Calculations on a neutral W vacancy in WMoS4 in P-6m2 (24-atom cell, from the pure elements) with optB86b-vdW (remark: doubtful: it includes the strain energy of another functional's geometry) yield a defect formation enthalpy ΔH_f of 6.24 eV. With DFT-PBE, we obtain for the (100) facet of ordered Hf0.75Zr0.25N in Imm2 (6.2 Å film) a mean density of states in a window of roughly ±0.2 eV centred on E_F of 0.610 states/eV per atom. With PET-OMAD-S+D3(BJ) (machine-learned potential), we obtain for Bi3SbSe3Te3 in Pm a min. optical phonon freq. at Γ (imag. as negative) of 40.71 1/cm. Calculations on Hg2Mg3ZnSe6 in P1 with MACE-MPA-0 (machine-learned potential) yield a VRH shear modulus G of 16.83 GPa, an E_VRH of 44.82 GPa, a highest zone-center phonon frequency of the computed cell of 263.1 1/cm and a mixing energy relative to HgZn2Se3 and HgMg2Se3 in the Imm2 structure of 4.234 meV atom⁻¹. Calculations on the (11-20) facet of Al2O3 in R3m (9.0 Å film) with DFT (LDA) (remark: doubtful: it includes the strain energy of another functional's geometry) yield a surface energy σ of 1.89 J/m². Experiment gives Al2O3 (phase not stated) a mean surface energy of 0.905 J/m² (polycrystal). Calculations on KNaGa3 in I4/mmm with PET-MAD-S 1.6 (machine-learned potential) yield a mean atomic volume of 25.3 Å³ per atom. With DFT-PBEsol, we obtain for the (110) facet of TiCo2Al in P4/mmm (4.1 Å film) an average distance from each atom to its closest neighbor of 2.385 Å, a distance between the top and bottom atomic planes of the slab of 2.368 Å and a minimum distance between any two atoms of 2.365 Å. With DFT-r2SCAN, we obtain for a sheet of CeLaTe6 in Amm2 (2 layers) (remark: doubtful) a mean density of states in a window of roughly ±0.2 eV centred on E_F of 0.378 states/eV per atom and a spin polarisation in the vicinity of the Fermi level of 45.77 %. With DFT-PBEsol, we obtain for the (10-10) facet of 4H-SiC (10.7 Å film, hydrogen-capped) an ionization potential (IP) of 4.97 eV. With DFT-PBEsol, we obtain for the (110) facet of zinc-blende Si0.5Ge0.5 in F-43m (11.7 Å film, hydrogen-capped) a conduction band minimum below the vacuum level of 3.57 eV. With DFT-PBE, we obtain for the (11-20) facet of ordered Sc0.5In0.25Al0.25N in P3m1 (5.2 Å film) a conduction band minimum below the vacuum level of 3.23 eV. With DFT-PBE, we obtain for the (10-10) facet of VMoAs2 in P-3m1 (8.6 Å film) a WF of 4.60 eV. With DFT-PBE, we obtain for an indium dopant on an aluminum site (next to 8 Al, 1 Nb and 3 Ti) in TiNbAl6 in C2/m (1 in 18) a mean density of states in a window of roughly ±0.4 eV centred on E_F of 0.321 states/eV per atom. With HSE06@PBE, we obtain for a nanosheet of monoclinic GaTe in C2/m (2 layers) a conduction band minimum below the vacuum level of 3.42 eV. Calculations on the (010) facet of scotlandite (PbSO3) (8.0 Å film) with RPBE yield an ionization potential (IP) of 5.73 eV. Calculations on the (11-20) facet of Hg3SSeTe in P3m1 (8.9 Å film) with DFT-HSE06 yield an ionization potential (IP) of 5.78 eV.